Calculated properties

[PET-OMat-S (machine-learned potential)] Ta₂Mo₂C₃ (C2/m, #12): enthalpy of formation = -0.41 eV atom⁻¹
[r2SCAN] SnCaC₄N₄S₄ (C2, #5): enthalpy of formation = -0.22 eV atom⁻¹
[r²SCAN+SOC] Mg₃Te₂Se (Immm, #71): enthalpy of formation = -1.11 eV atom⁻¹
[LDA] Y3AlN (Pm-3m): enthalpy of formation = -1.13 eV atom⁻¹
[MACE-MPA-0 (machine-learned potential)] SrGa2O4 (C2): enthalpy of formation = -2.38 eV atom⁻¹
[WC] Cu₂NaAgSe₂ (P-3m1, #164) (remark: doubtful: it includes the strain energy of another functional's geometry): enthalpy of formation = -0.30 eV atom⁻¹
[LDA] Ca3CoO6 (C2/m) (remark: doubtful: it includes the strain energy of another functional's geometry): enthalpy of formation = -2.44 eV atom⁻¹
[r2SCAN] Zn₅CdSSe₅ (Pm, #6): enthalpy of formation = -0.84 eV atom⁻¹
[HSE06] ScHf3O2S2 (P3m1): enthalpy of formation = -1.85 eV atom⁻¹
[rev-vdW-DF2] AgBa₂ (I4/mcm, #140) (remark: doubtful: it includes the strain energy of another functional's geometry): enthalpy of formation = -0.16 eV atom⁻¹
[SCAN] ordered Mg₁.₇₅Zn₀.₂₅Si (P-43m, #215): enthalpy of formation = -0.14 eV atom⁻¹
[optB88-vdW] ordered Mg₀.₅Cd₀.₅O (Pmmn, #59): enthalpy of formation = -2.26 eV atom⁻¹
[PET-OMAD-S (machine-learned potential)] Ca3Mg (P63/mmc): enthalpy of formation = -0.02 eV atom⁻¹
[PET-MAD-S 1.6+D3(BJ) (machine-learned potential)] Li2CdSiSe2Te2 (Fmm2): enthalpy of formation = -0.79 eV atom⁻¹
[rVV10] Zr₃SSe₅ (P31m, #157): enthalpy of formation = -1.38 eV atom⁻¹
[BEEF-vdW] Al₃Cr₈C (P422, #89): enthalpy of formation = 0.29 eV atom⁻¹
[r2SCAN] YInSTe (R3m): enthalpy of formation = -1.38 eV atom⁻¹
[r2SCAN] ZnBeSe₂ (Pmn2₁, #31): enthalpy of formation = -0.87 eV atom⁻¹
[HSE06] ZnBa₂ (Amm2, #38) (remark: doubtful: it includes the strain energy of another functional's geometry): enthalpy of formation = -0.04 eV atom⁻¹
[r2SCAN] InSc₂YN₄ (I-4m2, #119): enthalpy of formation = -1.54 eV atom⁻¹
[LDA] Al₃Cu₃SeS₅ (P31m, #157): enthalpy of formation = -0.78 eV atom⁻¹
[LDA] InTi₃ (Pm-3m, #221) (remark: doubtful: it includes the strain energy of another functional's geometry): enthalpy of formation = -0.17 eV atom⁻¹
[RPA@r²SCAN] In₂MgGeN₄ (I-42m, #121): enthalpy of formation = -0.33 eV atom⁻¹
[optPBE-vdW] CmPd₂ (Fd-3m, #227) (remark: not the ground state): enthalpy of formation = -0.78 eV atom⁻¹
[HSE06] ordered Mo₀.₅W₀.₅V₂ (F-43m, #216): enthalpy of formation = -0.06 eV atom⁻¹
[PET-OMat-S (machine-learned potential)] Sn₃TiS₆Se₂ (C2/m, #12): enthalpy of formation = -0.54 eV atom⁻¹
[PET-OMAD-S+D3(BJ) (machine-learned potential)] ordered Sr₀.₅Ca₀.₅Te (P4/mmm, #123): enthalpy of formation = -1.71 eV atom⁻¹
[RPA@r²SCAN] VCuRh₂ (Fm-3m, #225): enthalpy of formation = -0.30 eV atom⁻¹
[r²SCAN+D3(BJ)-ATM] RbIF₆ (R-3m, #166): enthalpy of formation = -2.09 eV atom⁻¹
[HSE06] WV (Pm-3m, #221): enthalpy of formation = -0.10 eV atom⁻¹
[RPA@r²SCAN] HfScZnGa (F-43m): enthalpy of formation = -0.37 eV atom⁻¹
[SevenNet-l3i5 (machine-learned potential)] NiRhMg₄ (P4/mmm, #123): enthalpy of formation = -0.27 eV atom⁻¹